Calculated properties

Task: estimate the r2SCAN + T-matrix and Boltzmann transport result for As incorporated on the O sublattice in monoclinic hafnium(IV) oxide (P2₁/c) (threefold-coordinated O site, charge state +1, As relaxed off-site into an interstitial–vacancy-like configuration, free-carrier scattering neglected, defect concentration 1×10²⁰ cm⁻³, T = 300 K, RTA) (remark: this method missed its lab check on dopants that give free carriers; the defect's scattering is probably a little low; the host's anharmonic force constants fit less well than usual).
Answer: frequency at which the cumulative κ_L reaches 50% of its total 2.2 THz and phonon mean free path ℓ at which the normalised accumulated κ is 50% 27 nm

Task: estimate the r2SCAN + T-matrix and Boltzmann transport result for Pd incorporated on the Al sublattice in wurtzite aluminium nitride (P6₃mc) (defect charge -3, conc. 1E20 cm-3, temp. 300 K, relaxation-time approx., w/o free-carrier scattering) (remark: this method missed its lab check on dopants that give free carriers; the defect's scattering is probably a little low).
Answer: frequency at which the cumulative κ_L reaches 50% of its total 5.0 THz and phonon mean free path ℓ at which the normalised accumulated κ is 50% 74 nm